compound, space group, method, remark, mean Fermi velocity [10⁵ m/s]
InSn, Pmmn, PBEsol, doubtful, 9.545